First-principles data

| Crystal | Space group | Theory | Energy spacing of the two uppermost valence bands [eV] |
|---|---|---|---|
| NaSc(HPO4)2 | Cc | DFT (r2SCAN) | 0.00 |
| CaReO4Cl·2H2O | Cmcm | DFT (r2SCAN) | 0.00 |
| C14H13Cl2NO4 | P-1 | r²SCAN+rVV10 | 0.07 |
| CaAcPTe | R3m | r²SCAN+rVV10 | 0.00 |
| (NH4)2SeBr6 | Fm-3m | r²SCAN+rVV10 | 0.00 |
| NaAsS2 | P2_1/c | DFT (r2SCAN) | 0.02 |
| Sr6Cu(CN2)2N3 | P21/c | DFT (r2SCAN) | 0.00 |
| Cs2KLuI6 | Fm-3m | r²SCAN+rVV10 | 0.00 |
| LaCu3Se3 | R-3 | DFT (r2SCAN) | 0.00 |
| Ca3Al2Sb4 | Pnnm | r²SCAN+rVV10 | 0.18 |
| Ba2Ag5BiS6 | C2/m | DFT (r2SCAN) | 0.17 |
| Ca3BN3 | P4/mmm | DFT (r2SCAN) | 0.00 |